Calculated properties

r2SCAN on HSE06 geometries run on hexagonal lanthana (P-3m1), Y-Y pair (YLa–YLa), charge +1, spin 1/2, about Cs symmetry, nucleus: La with 7 O at 2.36 to 2.69 Å, 2.64 Å from the atom with the most spin (remark: the isotropic part lacks core polarization) finished: isotropic part of the ¹³⁹La hyperfine tensor = -15.1 MHz, ¹³⁹La dipolar hyperfine term A_dip (A∥ = A_iso + 2A_dip) = -1.18 MHz